Computed values

Task: estimate the PBEsol result for Cu₃SbS₄ (Pmn2₁, orthorhombic).
Answer: density of states within about 0.4 eV of the Fermi level 0.321 states/eV per atom

Task: estimate the MS2 result for a neutral As-on-Sb antisite in GaAlAsSb (P3m1) (36-atom cell, from the pure elements) (remark: doubtful: it includes the strain energy of another functional's geometry).
Answer: formation energy -0.74 eV

Q: What does PBEsol give for the (010) surface of BaIr₂Sn₂ intermetallic (Fddd, orthorhombic) (5.8 Å thin film)?
A: The surface energy is 1.02 J/m2.

Task: estimate the r2SCAN result for the (112̄0) BaSrNCl surface (R3m, rhombohedral) (15.7 Å thin film).
Answer: surface energy 0.62 J/m2

Q: What does PBEsol give for Mg2LaPt2 (Fmmm)?
A: The bulk modulus is 92 GPa.

Q: What does PBEsol give for the (110) surface of Co₅Pd intermetallic (P4/mmm, tetragonal) (3.6 Å thin film)?
A: The surface energy is 2.52 J/m2.

Task: estimate the N12 result for a Hf_Ca center in CaAgCu₄ intermetallic (F4̄3m, cubic) (substituted fraction x = 1/4).
Answer: substitution energy 0.03 eV

Q: What does r2SCAN give for Mg2AuGaSe4 (I-42m)?
A: The formation energy is -0.92 eV/atom.

Q: What does HSE06 give for the (110) surface of IrPdCuGa intermetallic (F4̄3m, cubic) (8.4 Å thin film) (remark: doubtful: it includes the strain energy of another functional's geometry)?
A: The surface energy is 1.74 J/m2.

Task: estimate the PET-MAD-S 1.6 (machine-learned potential) result for Zn4SeTe3 (P3m1).
Answer: bulk modulus 50 GPa

Task: estimate the HSE06 result for the (11-20) surface of In2GaNSb2 (P3m1) (8.2 Å film).
Answer: calculated smallest direct gap 0.549 eV

Task: estimate the r2SCAN result for ScTi₂Co₃ intermetallic (P4/mmm, tetragonal).
Answer: lattice constant a 3.027 Å, lattice constant c 9.207 Å, density 6.250 g/cm³, mean distance to the nearest neighbour 2.587 Å and mean distance from Sc to its 14 nearest neighbours 2.884 Å